First-principles data

We ran LDA on r²SCAN+rVV10 geometries on a slab model of the monoclinic ZrO2 (111) surface (P21/c, free-standing, 5 cation layers) (after adsorption of 3 H2O per 49 Å² on each of the two surfaces) (remark: not checked against measurements) and found that its E_form from bulk monoclinic P21/c and free molecular H2O at 0 K is -60.3 meV per cation.
When a free-standing (100) film of 2 cation layers cut from polar orthorhombic (Pca21) Hf0.5Zr0.5O2 (polar axis c, Hf and Zr in alternate planes, with 2 H2O taken up on each face per 26 Å² cell) is calculated with r²SCAN+rVV10 (remark: not checked against measurements), the E_form from bulk monoclinic P21/c and free molecular H2O at 0 K is -26.3 meV per cation and the polymorph energy of the bulk from which the slab was cut, measured from the monoclinic (P21/c) bulk is 38.7 meV per cation.
We ran r²SCAN+rVV10 on an antipolar Pbca HfO2 (001) slab in vacuum (6 cation layers) (Miller indices referred to a 10.0 × 5.2 × 5.0 Å cell, 5 H2O adsorbed per 52 Å² surface cell on each side) (remark: not checked against measurements) and found that its E_form from bulk monoclinic P21/c and free molecular H2O at 0 K is -25.3 meV per cation and its polymorph energy of the bulk from which the slab was cut, measured from the monoclinic (P21/c) bulk is 24.0 meV per cation.